| Crystal | Space group | Theory | Magnetization M [μB per atom] |
|---|---|---|---|
| CuPb3Ge5O14 | No. 15 | DFT-r2SCAN | 0.04 |
| PaNaRbS3 | No. 11 | r2SCAN+rVV10 | 0.17 |
| Al4Fe3 | No. 139 | DFT-r2SCAN | 0.60 |
| Co5Ge2 | No. 185 | DFT-r2SCAN | 0.91 |
| CuAm2S2O14Te2 | No. 2 | DFT-r2SCAN | 0.52 |
| IrZnCuO4 | No. 74 | r2SCAN+U | 0.00 |
| CrNb | No. 221 | DFT-r2SCAN | 0.38 |
| GdK3As2S8 | No. 15 | r2SCAN+rVV10 | 0.50 |